Simulation summary

BaMnO2 in Pna21 by r2SCAN meta-GGA => average volume per atom 17.6 Å^3/atom